At the TASK level, defect complex of N_O and H near the interface of amorphous HfO2 on amorphous In2O3 (0.6 Å from interface 1 on the amorphous In2O3 side) (remark: one site in one model; a metastable level in HSE06; the glass itself may hold the carrier; the passivant doesn't stay bonded at the defect; includes a wider rearrangement of the stack; its depth differs with its charge; the same calculation in HSE06 missed its lab check) shows a (+2/+1) charge transition level above the a-In2O3 VBM of 0.68 eV.